Simulation summary

Within DFT (r2SCAN), CaAg2IrF8 [P2/m] is found to have a unit cell dimension a of 4.177 angstrom, a b of 7.187 angstrom and a length of lattice vector c of 5.613 angstrom.

the Ta4Ir5Zn (110) surface [P4/mmm] (8.1 Å thick layer) was studied in DFT-PBEsol, where its density of states within about 0.2 eV of the Fermi energy equals 0.886 states/eV per atom.

the NbNi (110) surface [P4/mmm] (9.6 Å thick layer) was studied in hybrid DFT (HSE06), where its computed band gap E_g equals 0.0 eV.

Within r2SCAN+D3(BJ)-ATM, AgBSe2 [I-42d] (remark: doubtful) is found to have a hole eff. mass (directional harmonic avg.) of 0.380 m₀.

Within GAM, neutral interstitial hydrogen in Ba7BiSb2O2 [I4/mmm] (24-atom simulation cell, with respect to the elemental phases) (remark: doubtful: it includes the strain energy of another functional's geometry) is found to have a formation enthalpy of -0.2 eV.

Within DFT-PBEsol, the Au2Sn3 (10-11) surface [R-3c] (8.8 Å thick layer) is found to have an E_surf of 0.5 J m-2.

A neutral tellurium self-interstitial in ordered PbSe0.375Te0.625 [P-4m2] (32-atom simulation cell, with respect to the elemental phases) was studied in r2SCAN+rVV10, where its formation enthalpy equals 1.8 eV.

Within DFT-PBEsol, the BaYb2NiO5 (100) surface [Immm] (3.7 Å thick layer) is found to have an E_surf of 1.1 J m-2.

Within r2SCAN+SOC, substitutional zirconium on the calcium site in CaCo4P2 [P42/mnm] (1 out of 4) (remark: doubtful: it includes the strain energy of another functional's geometry) is found to have a substitution energy of -1.0 eV.

Within TM, a neutral missing selenium atom (next to 3 Li, 2 Mn and 1 Sc) in Li2ScMnSe4 [P2/m] (supercell of 32 atoms) is found to have a density of states within about 0.4 eV of the Fermi energy of 0.149 states/eV per atom, a spin polarization near E_F of 97.66 %, a M_tot per cell of 18 Bohr magnetons and a maximum local spin moment of 4.251 Bohr magnetons.

The (110) surface of Rh4Co [I4/m] (4.2 Å film) was studied in HISS, where its density of states within about 0.2 eV of the Fermi energy equals 0.269 states/eV per atom, its spin polarization near E_F equals -13.81 % and its maximum local spin moment equals 2.519 Bohr magnetons.

A nanosheet of CoSBr [C2/m] (layer count 2) was studied in DFT (LDA), where its E_vac − E_VBM equals 5.6 eV.

Within r2SCAN+rVV10, substitutional gold on the iridium site in ZrTaIr2 [P4/mmm] (1 out of 16) is found to have a density of states within about 0.4 eV of the Fermi energy of 0.688 states/eV per atom.

Within DFT (r2SCAN), SbP3 [R3] is found to have a Hill-averaged shear modulus G_H of 18.24 GPa, a Hill Young's modulus E_H of 46.89 GPa, an elastic constant C11 of 65.34 GPa, an elastic constant C12 of 32.26 GPa, an elastic constant C13 of 22.10 GPa and an elastic constant C33 of 50.04 GPa.

Within DFT-PBEsol, substitutional oxygen on the fluorine site (1-fold site) in CsSbF4 [C2] (1 out of 16) is found to have a M_tot per cell of 1 Bohr magnetons and a maximum local spin moment of 0.194 Bohr magnetons.

Within BEEF-vdW, the Au8Ag3Ga2 (110) surface [Cmmm] (20.9 Å thick layer) is found to have a density of states within about 0.2 eV of the Fermi energy of 0.277 states/eV per atom.

Within DFT (r2SCAN), SrAu2Zn2 [I4/mmm] is found to have a density of states within about 0.4 eV of the Fermi energy of 0.391 states/eV per atom.

Si substituting for B (site 2 of 4) in Ga3AlB4N8 [P3m1] (25% Si) was studied in AM05 (remark: doubtful), where its M_tot per cell equals 0.284 Bohr magnetons and its maximum local spin moment equals 0.114 Bohr magnetons.

Within PET-OMat-S (machine-learned potential), Mo7WCr [Fmm2] is found to have a bulk modulus B of 249 GPa.

Substitutional rhodium on the cadmium site in chalcopyrite CdGeP2 (1 out of 8) was studied in DFT-PBEsol (remark: doubtful: it includes the strain energy of another functional's geometry), where its substitution energy equals 0.1 eV.

Within DFT (r2SCAN), neutral interstitial lithium in CsRbHgF6 [P3m1] (supercell of 27 atoms) is found to have a maximum atomic displacement in the host lattice of 0.267 angstrom.

Within hybrid DFT (HSE06), CoNi2Si3 [P4/mmm] is found to have a computed band gap E_g of 0.0 eV.

Within rVV10, a nanosheet of SnZrBr6 [C2/m] (1 monolayer) is found to have an enthalpy of formation of -1.3 eV per atom.

Within hybrid DFT (HSE06), the (010) surface of Cu2SiSeTe2 [Cmc21] (10.5 Å film) is found to have a computed band gap E_g of 0.5 eV.